Calculated properties

According to DFT (r2SCAN), Hf5TiMo2N4 (C2) has an average distance between Ti and its 3 nearest neighbours of 2.116 Å and an average distance between Hf and its 3 nearest neighbours of 2.184 Å.